rhombohedral BiAlO3 (R3c) / HSE06+BSE / refractive index at λ = 589 nm from the Bethe–Salpeter equation 2.550
ZrIrBi (F-43m) / PET-OMAD-S (machine-learned potential) / VRH shear modulus G 42.23 GPa / Young's modulus (Voigt–Reuss–Hill average) 114.4 GPa / c$_{11}$ 188.1 GPa / c$_{12}$ 103.2 GPa / c$_{44}$ 42.08 GPa / Poisson's ratio ν$_H$ in the Hill approximation 0.355